Simulation summary

At the CCSD(T)//ωB97X-D3(BJ) level, the gas-phase dissociative ionization e⁻ + MoOClBr → MoOBr⁺ + Cl + 2 e⁻ (remark: not checked against measurements; some of this molecule's thresholds have a large triples correction) shows a thermochemical threshold energy at 0 K of 12.59 eV.

According to binary-encounter-Bethe (BEB) theory on Hartree-Fock orbitals with an ωB97M-V threshold, gaseous tBu (name: tert-butyl radical) has a peak total electron-impact ionization cross section of 11.0 Å².

At the r²SCAN level, an O atom (bonded to 1 In and 2 Ga; 2.95 Å from the defect) at interstitial H (charge -1; as a hydroxyl; nearest metals Zn at 2.5 Å, Ga at 2.6 Å, In at 2.8 Å, In at 2.9 Å and In at 3.0 Å) in amorphous 2:3:1 indium-gallium-zinc oxide (remark: such values missed their lab check; a learned potential made the glass; metals trap two of the electrons, and in HSE06 such forms are almost never as stable as charge +1; includes a lasting rearrangement of the glass) shows a quadrupole coupling C_Q of ¹⁷O of 4.83 MHz and a field-gradient asymmetry η of 0.43.

According to r2SCAN+rVV10, adsorbed F atom on the bare (111) surface of platinum (coverage 0.94 per nm²) (remark: the program warned about an electronic state) has a shortest bond from adsorbate F to surface Pt of 1.95 Å.

According to r2SCAN on r2SCAN+rVV10 geometries, a Sn atom (in C6H19N3Sn; bonded to 3 N, and to Si of the surface) of reacted Sn(NMe2)4 (split into C6H19N3Sn (with H from the slab, on Si) and C2H6N (on Si)) on Si(100)-(2×1) with every dimer capped by one OH and one H, the OH groups aligned on one side of the row (coverage 0.85 per nm²) (remark: other products may be lower) has a Bader charge of Sn (ground state) of 1.48 e, a Bader charge of Sn (with the core hole, counting its charge) of 1.56 e and an adsorbate's gain of Bader electrons with the core hole (which overstates the charge transfer) of 0.49.

According to r²SCAN, a Zn atom (neighbours O at 1.88, 2.01 and 2.02 Å; H at 1.63 Å; nearest metal Zn at 2.72 Å; 1.63 Å from the defect) at an O vacancy holding one H (charge -1; as H on metal; the missing O was bonded to 1 Ga and 2 Zn; nearest metals Zn at 1.6 Å, Zn at 1.7 Å, Zn at 2.1 Å, Zn at 2.2 Å and Zn at 3.3 Å) in amorphous 1:1:4 indium-gallium-zinc oxide (remark: not checked against measurements; a learned potential made the glass; it may ionize in a larger cell; metals trap two of the electrons, and in HSE06 such forms are almost never as stable as charge +1; includes a lasting rearrangement of the glass; without the cell's charged background, about 0.2 eV higher per unit of positive charge; with the core hole its sign may differ) has an initial-state Zn 1s binding-energy shift (relative to its element's mean in the defect-free film) of 0.49 eV and an initial-state Zn 1s binding-energy shift (relative to the same atom without the defect) of 0.58 eV.

At the RPBE-D3//r2SCAN+rVV10 level, atomic Cl adsorbed on α-cristobalite SiO2(101) with 4.9 single silanols per nm² (coverage 0.61 per nm²) (remark: the same calculation in r2SCAN+rVV10 missed its lab check) shows an adsorption energy (negative if bound) of -0.42 eV and an adsorption energy (against half a free Cl2 molecule) of 0.88 eV.

At the DD-r2SCAN level, a P atom occupying an O lattice site (P_O) in sapphire (Al2O3) (net spin 1 μB at charge +4 and 0 μB at charge +3) (remark: it has rearranged away from the named sites; an unsure charge correction; such barriers missed their lab check, and real ones can be far lower) shows a Marcus capture barrier (electron capture at charge +4) of 2.37 eV, a classical capture barrier from the configuration-coordinate curves (hole capture at charge +3) of 1.29 eV and a Marcus capture barrier (hole capture at charge +3) of 0.72 eV.

According to PBE0-D3(BJ)//ωB97X-D3(BJ), gaseous SiMe(NH2)2 (name: diamido(methyl)silicon) (remark: not checked against measurements) has a vertical ionization energy of 6.83 eV, an adiabatic ionization energy of 5.47 eV, a vertical electron affinity of 0.04 eV, an adiabatic electron affinity of 0.62 eV and an anion vertical detachment energy of 1.50 eV.

At the HSE06 on r2SCAN geometries level, an O atom (bonded to 2 In and 2 Ga; 3.37 Å from the defect) at an O vacancy holding one H (charge -1; as H on metal; the missing O was bonded to 3 Ga; nearest metals Ga at 1.6 Å, In at 1.8 Å, Ga at 2.1 Å, Ga at 3.1 Å and Ga at 3.4 Å) in a-InGaO (In:Ga = 1:5) (remark: such values missed their lab check; a learned potential made the glass; metals trap two of the electrons, and in HSE06 such forms are almost never as stable as charge +1) shows a quadrupole coupling C_Q of ¹⁷O of 1.93 MHz.

According to r2SCAN with semicore states, an O atom (bonded to 2 In and 2 Zn at 2.05 to 2.15 Å) in low-density a-InGaZnO4 model with ρ = 5.53 g·cm⁻³ (defect-free, quenched sample 5) (remark: such values missed their lab check; a learned potential made the glass) has a quadrupole coupling C_Q of ¹⁷O of 1.93 MHz.

According to r2SCAN-D4//ωB97X-D3(BJ), the gas-phase dissociative electron attachment e⁻ + GeMeCl2 → GeMeCl + Cl⁻ (remark: not checked against measurements) has a thermochemical threshold energy at 0 K of -0.74 eV.